Calculated properties

CrTi₂HfC₂N₂ [Cm], Cm ordering, 58% unlike pairs; DFT (r2SCAN); N(E) within ~0.4 eV of EF 0.187 states/eV per atom; spin polarization around the Fermi energy -34.48 %; max. atomic spin moment ms 2.576 μB; energy per atom referenced to the Cm-ordered phase with 29% unlike pairs -13.79 meV/atom
C₁₄H₁₂O₈S₄ [P1̄], under uniaxial strain of -0.5% in the [001] direction; DD-r2SCANH; computed bandgap 2.78 eV
Cu2SbSn [Cmmm]; DFT (r2SCAN); volume per atom 18.8 A^3/atom
FeNb₂O₆ [P4₂/mnm]; r2SCAN+rVV10; ΔHf -2.61 eV atom⁻¹
Ba₂HFBr₂ [P4̄m2]; hybrid DFT (HSE06); computed bandgap 4.90 eV
P [R3̄m], at 4 GPa; r2SCAN+D3(BJ); mh* (harmonic average over directions) 0.774 m0 [experiment: P (black phosphorus, Cmce) at ambient pressure: hole mass = 0.146 m_e (single crystal, cyclotron mass, field perpendicular to bc plane, 1.3-3.2 meV, cyclotron resonance)]
Ta₅Mo₂ [R3̄m]; PET-OMat-S (machine-learned potential); arithmetic mean of the Voigt and Reuss shear moduli 51.08 GPa; E_Hill 141.5 GPa; single-crystal elastic constant C11 264.1 GPa; single-crystal elastic constant C12 172.6 GPa; single-crystal elastic constant C13 171.0 GPa; single-crystal elastic constant C33 286.0 GPa
LuTeF [P1̄], lattice fixed to that of InTeF; mTASK; computed direct gap Eg,dir 3.813 eV
RbKSrCr2O8 [R3m], +4.5% biaxial strain in the (0001) plane; DFT-PBEsol; me* 2.84 m0
AgBiOSe [P4/nmm]; DFT-PBEsol; me* 0.15 m0
CoAg₄Cu₃ [P3m1], under biaxial strain of +1.5% in the (101̄0) plane; DFT (r2SCAN); volume per atom 14.7 A^3/atom
LiMnO₄ [Cmcm]; r2SCANh; computed direct gap Eg,dir 2.512 eV; median photon energy of the optical transitions 5.407 eV